First-principles data

monoclinic ordered GaP0.5As0.5 (space group Pm, #6), Sn_{P} (site 1 of 4), 1 in every 8 substituted | r²SCANh (remark: doubtful) | net spin moment of the cell 0.000 μB | largest spin moment on one atom 0.000 μB
(100)-oriented tetragonal NaBGeO4 surface (space group I-4, #82), 9.6 Å thick layer | mBEEF (remark: doubtful: it includes the strain energy of another functional's geometry) | surface energy 1.52 J/m2
TmSeO3Cl (space group Pnma), (010) surface, 6.9 Å film | DFT (r2SCAN) | electron affinity 6.18 eV
(010)-oriented monoclinic Sr2MgPt2Sn3 surface (space group Cm, #8), 6.6 Å thick layer | hybrid DFT (HSE06) | density of states within about 0.2 eV of the Fermi level 0.317 states/eV per atom